Computed values

Calculations on a Mn interstitial defect in diamond-cubic Ge (at the measured lattice, charge +1, spin 2, about C3v symmetry, nucleus: Ge with 4 Ge at 2.45 Å, 4.91 Å from the atom with the most spin) with r2SCAN on HSE06 geometries (remark: the isotropic part lacks core polarization) yield an isotropic ⁷³Ge hyperfine coupling a of 4.46 MHz and an axial ⁷³Ge hyperfine coupling b (A∥ = a + 2b) of -0.11 MHz.